formula & case & theory & remark & result \\
\hline
amorphous Ga2O3 & O atom (bonded to 3 Ga at 1.80 to 1.88 Å), defect-free, quenched sample 1 & HSE06 on r2SCAN geometries & such values missed their lab check; a learned potential made the glass & quadrupole coupling C_Q of ¹⁷O 5.63 MHz \\
amorphous In-Ga-Zn-O (In:Ga:Zn = 1:3:2) & O atom (bonded to 1 In and 2 Ga; 3.36 Å from the defect) at an O vacancy holding one H (charge -1; as H on metal; the missing O was bonded to 3 Ga; nearest metals Ga at 1.4 Å, In at 2.1 Å, Zn at 2.4 Å, Ga at 3.3 Å and Ga at 3.4 Å) & DFT-r2SCAN & such values missed their lab check; a learned potential made the glass; metals trap two of the electrons, and in HSE06 such forms are almost never as stable as charge +1 & quadrupole coupling C_Q of ¹⁷O 5.53 MHz; field-gradient asymmetry η 0.21 \\
a-GaZnO (Ga:Zn = 5:1) & O atom (bonded to 3 Ga at 1.84 to 2.15 Å), defect-free, quenched sample 1 & r2SCAN with semicore states & such values missed their lab check; a learned potential made the glass & quadrupole coupling C_Q of ¹⁷O 5.91 MHz \\
amorphous In2O3 & O atom (bonded to 4 In; 2.94 Å from the defect) at interstitial H (charge -1; as H on metal; nearest metals In at 1.8 Å, In at 1.9 Å, In at 3.2 Å, In at 3.3 Å and In at 3.4 Å) & DFT-r2SCAN & such values missed their lab check; a learned potential made the glass; usually not the lowest form at this charge; includes a lasting rearrangement of the glass & quadrupole coupling C_Q of ¹⁷O -1.06 MHz; field-gradient asymmetry η 0.71 \\
amorphous InGaZnO4 & O atom (bonded to 1 In, 1 Ga and 2 Zn; 2.71 Å from the defect) at interstitial H (charge -1; as H on metal; nearest metals In at 1.7 Å, Ga at 2.4 Å, In at 2.6 Å, In at 3.1 Å and In at 3.2 Å) & HSE06 on r2SCAN geometries & such values missed their lab check; a learned potential made the glass; usually not the lowest form at this charge & quadrupole coupling C_Q of ¹⁷O 1.92 MHz \\
a-InZnO (In:Zn = 1:3) & O atom (bonded to 1 In and 3 Zn at 1.98 to 2.13 Å), defect-free, quenched sample 2 & HSE06 on r2SCAN geometries & such values missed their lab check; a learned potential made the glass & quadrupole coupling C_Q of ¹⁷O -1.66 MHz \\
amorphous In-Ga-Zn oxide (In:Ga:Zn = 1:2:1) & O atom (neighbours Zn at 1.98 Å (which has 5 O), Ga at 2.01 Å (5 O), In at 2.18 Å (5 O), In at 2.25 Å (5 O); 2.79 Å from the defect) at an O vacancy (charge +2; the missing O was bonded to 3 In; nearest metals In at 2.3 Å, In at 2.5 Å, In at 2.7 Å, Ga at 3.3 Å and Ga at 3.9 Å) & HSE06 on r2SCAN geometries & such values missed their lab check; a learned potential made the glass & quadrupole coupling C_Q of ¹⁷O -1.79 MHz; field-gradient asymmetry η 0.77 \\
a-InGaO (In:Ga = 2:1) & O atom (bonded to 1 In and 2 Ga; 2.69 Å from the defect) at interstitial H (charge -1; as a hydroxyl; nearest metals Ga at 2.4 Å, In at 2.5 Å, Ga at 2.6 Å, In at 2.6 Å and In at 2.7 Å) & LAK on r2SCAN geometries & such values missed their lab check; a learned potential made the glass; metals trap two of the electrons, and in HSE06 such forms are almost never as stable as charge +1 & quadrupole coupling C_Q of ¹⁷O 4.46 MHz \\
a-InZnO (In:Zn = 1:1) & O atom (bonded to 3 In and 1 Zn at 1.89 to 2.39 Å), defect-free, quenched sample 4 & HSE06 on r2SCAN geometries & such values missed their lab check; a learned potential made the glass & quadrupole coupling C_Q of ¹⁷O 2.51 MHz \\
amorphous In-Ga-Zn-O (In:Ga:Zn = 10:1:1) & O atom (bonded to 2 In and 2 Zn; 3.34 Å from the defect) at interstitial H (charge -1; as a hydroxyl; nearest metals Zn at 2.5 Å, In at 2.6 Å, In at 2.7 Å, In at 3.4 Å and In at 3.6 Å) & DFT-r2SCAN & such values missed their lab check; a learned potential made the glass; it may ionize in a larger cell; metals trap two of the electrons, and in HSE06 such forms are almost never as stable as charge +1; includes a lasting rearrangement of the glass & quadrupole coupling C_Q of ¹⁷O 2.08 MHz; field-gradient asymmetry η 0.09 \\
amorphous In-Ga-Zn-O (In:Ga:Zn = 5:1:3) & O atom (bonded to 1 In, 1 Ga and 2 Zn; to 1 Ga and 2 Zn without the defect; 2.50 Å from the defect) at interstitial H (charge -1; as H on metal; nearest metals Zn at 1.7 Å, Zn at 1.8 Å, Zn at 1.9 Å, In at 3.3 Å and In at 3.3 Å) & HSE06 on r2SCAN geometries & such values missed their lab check; a learned potential made the glass; usually not the lowest form at this charge & quadrupole coupling C_Q of ¹⁷O 3.18 MHz \\
amorphous In-Ga-Zn-O (In:Ga:Zn = 3:1:2) & O atom (bonded to 2 In and 1 Zn at 2.05 to 2.20 Å), defect-free, quenched sample 2 & DFT-r2SCAN & such values missed their lab check; a learned potential made the glass & quadrupole coupling C_Q of ¹⁷O 3.25 MHz; field-gradient asymmetry η 0.16 \\
amorphous In-Ga-Zn-O (In:Ga:Zn = 2:2:1) & O atom (bonded to 3 In and 1 Zn; 3.29 Å from the defect) at interstitial H (charge -1; as a hydroxyl; nearest metals Ga at 2.4 Å, In at 2.6 Å, In at 2.6 Å, In at 2.6 Å and In at 2.9 Å) & DFT-r2SCAN & such values missed their lab check; a learned potential made the glass; it may ionize in a larger cell; metals trap two of the electrons, and in HSE06 such forms are almost never as stable as charge +1 & quadrupole coupling C_Q of ¹⁷O 2.46 MHz; field-gradient asymmetry η 0.89 \\
amorphous In-Ga-Zn-O (In:Ga:Zn = 4:1:1) & O atom (bonded to 2 In and 1 Ga; 3.33 Å from the defect) at an O vacancy (charge +2; the missing O was bonded to 2 In and 2 Ga; nearest metals Ga at 2.2 Å, In at 2.3 Å, In at 2.5 Å, Ga at 2.8 Å and Zn at 3.3 Å) & LAK on r2SCAN geometries & such values missed their lab check; a learned potential made the glass; includes a lasting rearrangement of the glass & quadrupole coupling C_Q of ¹⁷O 3.76 MHz \\
amorphous In-Ga-Zn oxide (In:Ga:Zn = 4:2:3) & O atom (bonded to 3 In and 1 Ga at 1.90 to 2.29 Å), defect-free, quenched sample 6 & r2SCAN with semicore states & such values missed their lab check; a learned potential made the glass & quadrupole coupling C_Q of ¹⁷O 3.73 MHz \\
amorphous In-Ga-Zn-O (In:Ga:Zn = 1:1:2) & O atom (bonded to 1 In and 3 Zn; 3.19 Å from the defect) at interstitial H (charge -1; as H on metal; nearest metals Ga at 1.7 Å, In at 1.9 Å, Zn at 2.7 Å, In at 3.1 Å and Zn at 3.2 Å) & HSE06 on r2SCAN geometries & such values missed their lab check; a learned potential made the glass; usually not the lowest form at this charge & quadrupole coupling C_Q of ¹⁷O 2.36 MHz \\
a-InZnO (In:Zn = 1:2) & O atom (bonded to 1 In and 3 Zn; to 1 In and 2 Zn without the defect; 3.51 Å from the defect) at interstitial H (charge -1; as a hydroxyl; nearest metals Zn at 2.5 Å, Zn at 2.5 Å, In at 2.5 Å, Zn at 2.6 Å and Zn at 2.8 Å) & DFT-r2SCAN & such values missed their lab check; a learned potential made the glass; metals trap two of the electrons, and in HSE06 such forms are almost never as stable as charge +1 & quadrupole coupling C_Q of ¹⁷O 1.67 MHz; field-gradient asymmetry η 0.75 \\
amorphous In-Ga oxide (In:Ga = 1:1) & O atom (bonded to 2 In and 1 Ga; 2.67 Å from the defect) at interstitial H (charge +1; as a hydroxyl; nearest metals Ga at 2.4 Å, In at 2.6 Å, In at 2.6 Å, In at 2.9 Å and In at 3.2 Å) & HSE06 on r2SCAN geometries & such values missed their lab check; a learned potential made the glass & quadrupole coupling C_Q of ¹⁷O 6.52 MHz \\
amorphous In-Ga-Zn-O (In:Ga:Zn = 3:1:1) & O atom (bonded to 4 In; 2.59 Å from the defect) at interstitial H (charge -1; as a hydroxyl; nearest metals In at 2.5 Å, Zn at 2.7 Å, In at 2.7 Å, In at 2.8 Å and In at 3.1 Å) & DFT-r2SCAN & such values missed their lab check; a learned potential made the glass; it may ionize in a larger cell; metals trap two of the electrons, and in HSE06 such forms are almost never as stable as charge +1; includes a lasting rearrangement of the glass & quadrupole coupling C_Q of ¹⁷O -2.13 MHz; field-gradient asymmetry η 0.82 \\
amorphous In-Ga-Zn-O (In:Ga:Zn = 2:1:1) & O atom (bonded to 1 In, 1 Ga and 2 Zn at 1.92 to 2.11 Å), defect-free, quenched sample 1 & r2SCAN with semicore states & such values missed their lab check; a learned potential made the glass & quadrupole coupling C_Q of ¹⁷O 2.87 MHz \\
a-InZnO (In:Zn = 5:1) & O atom (neighbours In at 2.06 Å (which has 6 O), In at 2.09 Å (5 O), In at 2.11 Å (6 O); 2.67 Å from the defect) at an O vacancy holding one H (charge -1; as H on metal; the missing O was bonded to 3 In; nearest metals In at 1.9 Å, In at 2.0 Å, In at 2.4 Å, In at 2.7 Å and Zn at 4.0 Å) & LAK on r2SCAN geometries & such values missed their lab check; a learned potential made the glass; the structure isn't a minimum in HSE06; it may ionize in a larger cell; metals trap two of the electrons, and in HSE06 such forms are almost never as stable as charge +1 & quadrupole coupling C_Q of ¹⁷O 3.47 MHz; field-gradient asymmetry η 0.64 \\
amorphous In-Ga-Zn-O (In:Ga:Zn = 1:1:4) & O atom (bonded to 1 In, 2 Ga and 1 Zn; 3.71 Å from the defect) at interstitial H (charge +1; as a hydroxyl; nearest metals Zn at 2.3 Å, Ga at 2.5 Å, Zn at 2.5 Å, In at 2.6 Å and Zn at 2.9 Å) & LAK on r2SCAN geometries & such values missed their lab check; a learned potential made the glass; includes a lasting rearrangement of the glass & quadrupole coupling C_Q of ¹⁷O 1.37 MHz \\
amorphous In-Ga-Zn-O (In:Ga:Zn = 2:1:2) & O atom (bonded to 1 In and 2 Zn at 1.87 to 2.09 Å), defect-free, quenched sample 4 & r2SCAN with semicore states & such values missed their lab check; a learned potential made the glass & quadrupole coupling C_Q of ¹⁷O 4.67 MHz \\
amorphous In-Ga-Zn-O (In:Ga:Zn = 5:1:6) & O atom (bonded to 1 In, 1 Ga and 1 Zn; 3.93 Å from the defect) at an O vacancy (charge +2; the missing O was bonded to 4 In; nearest metals In at 1.7 Å, In at 2.1 Å, In at 2.3 Å, In at 2.5 Å and Zn at 3.2 Å) & HSE06 on r2SCAN geometries & such values missed their lab check; a learned potential made the glass; includes a lasting rearrangement of the glass & quadrupole coupling C_Q of ¹⁷O 4.41 MHz \\